First-principles data

SnTlCaNa in F-43m | DFT-r2SCAN | mean atomic volume 28 Å3/atom